{"compound": "Hf2Ti4AgSb", "space_group": "Pm", "method": "AM05", "remark": "doubtful: it includes the strain energy of another functional's geometry", "formation enthalpy [eV atom⁻¹]": -0.19}
{"compound": "ordered In₀.₈Ga₀.₂As₀.₂Sb₀.₈", "space_group": "Imm2", "method": "PET-OMat-S (machine-learned potential)", "formation enthalpy [eV atom⁻¹]": -0.13}
{"compound": "Ni₃PtCu₃", "space_group": "R3m", "method": "PBEsol", "formation enthalpy [eV atom⁻¹]": 0.03}
{"compound": "IrAlO4", "space_group": "I41md", "method": "MACE-MPA-0 (machine-learned potential)", "formation enthalpy [eV atom⁻¹]": -1.80}